r²SCAN predicts that CaNiGe3 [I4mm] has a magnitude of e²qQ/h at the Ni site of 8.39 MHz and a highest nuclear quadrupole resonance frequency of nickel of 4.20 MHz.
r²SCAN predicts that HfPdAl2 [Cmcm] has a magnitude of e²qQ/h at the Pd site of 104 MHz, a highest nuclear quadrupole resonance frequency of palladium of 31.0 MHz, an electric field gradient (EFG) V_zz at aluminum nuclei of 1.19 ×10²¹ V/m², an asymmetry parameter η of the Al EFG tensor of 0.06, a magnitude of e²qQ/h at the Al site of 4.22 MHz and a highest nuclear quadrupole resonance frequency of aluminum of 1.27 MHz.
r²SCAN predicts that BaPdPtSn2 [I-4m2] has a magnitude of e²qQ/h at the Pd site of 41.1 MHz, a highest nuclear quadrupole resonance frequency of palladium of 12.3 MHz, an electric field gradient (EFG) V_zz at tin nuclei of 11.7 ×10²¹ V/m² and an asymmetry parameter η of the Sn EFG tensor of 0.26.
r²SCAN gives HfMn2SiC [Cmcm] a magnitude of e²qQ/h at the Mn site of 23.4 MHz, a highest nuclear quadrupole resonance frequency of manganese of 6.36 MHz, an electric field gradient (EFG) V_zz at silicon nuclei of 3.24 ×10²¹ V/m², an asymmetry parameter η of the Si EFG tensor of 0.77, an electric field gradient (EFG) V_zz at carbon nuclei of -2.57 ×10²¹ V/m² and an asymmetry parameter η of the C EFG tensor of 0.37.
r²SCAN predicts that SrCu2S2 [I4_1/amd] has a magnitude of e²qQ/h at the Cu site of 55.9 MHz, a highest nuclear quadrupole resonance frequency of copper of 28.0 MHz, an electric field gradient (EFG) V_zz at sulfur nuclei of -3.73 ×10²¹ V/m², an asymmetry parameter η of the S EFG tensor of 0.04, a magnitude of e²qQ/h at the S site of 6.26 MHz and a highest nuclear quadrupole resonance frequency of sulfur of 3.13 MHz.
r²SCAN+rVV10 predicts that Rb2PdI2Cl2 [Pmm2] has a magnitude of e²qQ/h at the Cl site of 28.7 MHz and a highest nuclear quadrupole resonance frequency of chlorine of 14.4 MHz.
r²SCAN+rVV10 predicts that Ba3CaLa2Te6 [C2/m] has a magnitude of e²qQ/h at the La site of 6.03 MHz and a highest nuclear quadrupole resonance frequency of lanthanum of 1.29 MHz.
r²SCAN predicts that ScZrFeSi2 [C2/m] has a magnitude of e²qQ/h at the Zr site of 10.1 MHz, a highest nuclear quadrupole resonance frequency of zirconium of 2.79 MHz, an electric field gradient (EFG) V_zz at iron nuclei of 2.83 ×10²¹ V/m² and an asymmetry parameter η of the Fe EFG tensor of 0.44.
r²SCAN gives LaMg5Ga2 [Immm] a magnitude of e²qQ/h at the Ga site of 5.57 MHz and a highest nuclear quadrupole resonance frequency of gallium of 2.79 MHz.
r²SCAN+U predicts that MgMn5Ti(PO4)6 [P1] has a magnitude of e²qQ/h at the Ti site of 7.61 MHz and a highest nuclear quadrupole resonance frequency of titanium of 1.62 MHz.
r²SCAN gives LaInSnGe [Pmmm] a magnitude of e²qQ/h at the In site of 147 MHz, a highest nuclear quadrupole resonance frequency of indium of 24.1 MHz, an electric field gradient (EFG) V_zz at tin nuclei of 17.2 ×10²¹ V/m², an asymmetry parameter η of the Sn EFG tensor of 0.43, an electric field gradient (EFG) V_zz at germanium nuclei of 14.4 ×10²¹ V/m² and an asymmetry parameter η of the Ge EFG tensor of 0.27.
r²SCAN predicts that MgTi2Ir2 [P4/mbm] has a magnitude of e²qQ/h at the Ti site of 26.1 MHz and a highest nuclear quadrupole resonance frequency of titanium of 5.51 MHz.
r²SCAN gives MgZn3Ga [P21/m] a magnitude of e²qQ/h at the Ga site of 18.4 MHz and a highest nuclear quadrupole resonance frequency of gallium of 10.5 MHz.
r²SCAN+rVV10 predicts that FrAgCu2Cl4 [I222] has a magnitude of e²qQ/h at the Cu site of 43.2 MHz, a highest nuclear quadrupole resonance frequency of copper of 21.6 MHz, an electric field gradient (EFG) V_zz at chlorine nuclei of -7.99 ×10²¹ V/m², an asymmetry parameter η of the Cl EFG tensor of 0.94, a magnitude of e²qQ/h at the Cl site of 15.8 MHz and a highest nuclear quadrupole resonance frequency of chlorine of 8.97 MHz.
r²SCAN gives Sc2TiNi2 [Immm] a magnitude of e²qQ/h at the Ti site of 44.1 MHz, a highest nuclear quadrupole resonance frequency of titanium of 9.17 MHz, an electric field gradient (EFG) V_zz at nickel nuclei of 0.49 ×10²¹ V/m², an asymmetry parameter η of the Ni EFG tensor of 0.95, a magnitude of e²qQ/h at the Ni site of 1.91 MHz and a highest nuclear quadrupole resonance frequency of nickel of 1.09 MHz.
r²SCAN gives Cu2MgTiS4 [I-42m] a magnitude of e²qQ/h at the Mg site of 2.34 MHz, a highest nuclear quadrupole resonance frequency of magnesium of 0.703 MHz, an electric field gradient (EFG) V_zz at titanium nuclei of -0.183 ×10²¹ V/m², an asymmetry parameter η of the Ti EFG tensor of 0.00, a magnitude of e²qQ/h at the Ti site of 1.09 MHz and a highest nuclear quadrupole resonance frequency of titanium of 0.234 MHz.
r²SCAN predicts that Sr6Ga2N [P2_1/c] has a magnitude of e²qQ/h at the N site of 0.233 MHz and a highest nuclear quadrupole resonance frequency of nitrogen of 0.227 MHz.
r²SCAN+rVV10 gives C7H5BrN2S [P-1] a magnitude of e²qQ/h at the Br site of 582 MHz and a highest nuclear quadrupole resonance frequency of bromine of 291 MHz.
r²SCAN+U gives Ba3CrTi2O9 [C2/m] a magnitude of e²qQ/h at the Ti site of 12.3 MHz and a highest nuclear quadrupole resonance frequency of titanium of 2.64 MHz.
r²SCAN+U gives Rb3ZnMn2F9 [P-3m1] a magnitude of e²qQ/h at the Mn site of 0.593 MHz and a highest nuclear quadrupole resonance frequency of manganese of 0.178 MHz.
r²SCAN predicts that Sc3Zr3RuBi2 [P-62m] has a magnitude of e²qQ/h at the Zr site of 17.7 MHz, a highest nuclear quadrupole resonance frequency of zirconium of 4.72 MHz, an electric field gradient (EFG) V_zz at ruthenium nuclei of 15.2 ×10²¹ V/m², an asymmetry parameter η of the Ru EFG tensor of 0.00, a magnitude of e²qQ/h at the Ru site of 170 MHz and a highest nuclear quadrupole resonance frequency of ruthenium of 50.9 MHz.
r²SCAN gives La3Ru2Cu2Ge4 [Immm] a magnitude of e²qQ/h at the Cu site of 33.0 MHz and a highest nuclear quadrupole resonance frequency of copper of 16.8 MHz.
r²SCAN gives LiSrGdS3 [C2/m] a magnitude of e²qQ/h at the Sr site of 23.7 MHz, a highest nuclear quadrupole resonance frequency of strontium of 3.94 MHz, an electric field gradient (EFG) V_zz at gadolinium nuclei of -2.02 ×10²¹ V/m², an asymmetry parameter η of the Gd EFG tensor of 0.54, a magnitude of e²qQ/h at the Gd site of 62.0 MHz and a highest nuclear quadrupole resonance frequency of gadolinium of 32.5 MHz.
r²SCAN gives BaCo2B2 [I4/mmm] a magnitude of e²qQ/h at the Co site of 20.4 MHz, a highest nuclear quadrupole resonance frequency of cobalt of 4.36 MHz, an electric field gradient (EFG) V_zz at boron nuclei of 1.10 ×10²¹ V/m², an asymmetry parameter η of the B EFG tensor of 0.00, a magnitude of e²qQ/h at the B site of 1.08 MHz and a highest nuclear quadrupole resonance frequency of boron of 0.541 MHz.